Computed values

Formula & Symmetry & System & Functional & Result \\
\hline
MgHgMo2N4 & P-3m1 & - & r2SCAN & density of states N(E) averaged over approximately EF ± 0.2 eV 0.362 states/eV per atom \\
tetragonal LaY2In3 & P4/mmm & - & LDA & density of states N(E) averaged over approximately EF ± 0.2 eV 0.560 states/eV per atom \\
hexagonal Mo3WN4 & P-6m2 & uniaxially strained by +1.6% along [11-20] & PBEsol & density of states N(E) averaged over approximately EF ± 0.2 eV 0.529 states/eV per atom; energy difference ΔE with respect to the unstrained lattice 4.250 meV/atom; uniaxial stress (+ tensile, − compressive) 8.411 GPa \\
hexagonal BaAuO2 & P63/mmc & under +3.38% shear between [0001] and [11-20] & PBEsol & density of states N(E) averaged over approximately EF ± 0.2 eV 1.453 states/eV per atom; energy difference ΔE with respect to the unstrained lattice 0.520 meV/atom; τ_shear 0.218 GPa \\